Calculations on CuPt-ordered AlAs2Ga (R3m, no. 160) (ε_[1-100] = +1.5%, uniaxial) with DFT (PBE) yield a min. optical phonon freq. at Γ (imag. as negative) of 65.11 cm⁻¹.
Calculations on 2H-S2W with GFN1-xTB (tight binding) (remark: doubtful: it relaxed to a cell whose proportions differ from the given one's by over 8%) yield a theoretical band gap Eg of 1.85 eV. In experiments on it, the band gap is 1.35 eV (2H, single crystal, 300 K, indirect, optical absorption).
With DFT (PBEsol), we obtain for S5TaV (Pm, no. 6) (P = 6 GPa) a unit-cell edge length a of 4.512 Å, a length of lattice vector b of 3.729 Å, a unit-cell parameter c of 7.299 Å, a density ρ of 5.311 g/cm^3, a mean nearest-neighbor separation of 2.278 Å and a shortest S–neighbor distance in the first coordination shell of 2.222 Å.
With LAK, we obtain for CGa2O (P3m1, no. 156) a V/N of 12.8 Å³ per atom.
Calculations on O4SiSn (I41md, no. 109) with DFT (PBEsol) yield an E_f of -2.17 eV atom⁻¹.
Calculations on HfO6Sr2Zr (Cm, no. 8) with SevenNet-l3i5 (machine-learned potential) yield a relative total energy (Amm2 phase taken as zero) of 0.00 meV atom⁻¹.
With PW91, we obtain for AsSSe2Tl3 (Cm, no. 8) a theoretical band gap Eg of 0.35 eV.
With PBE+U, we obtain for FeNiO8V2 (C2/m, no. 12) a unit-cell edge length a of 9.485 Å, a length of lattice vector b of 8.652 Å, a unit-cell parameter c of 7.613 Å and a conventional unit cell angle β of 113.5 degrees.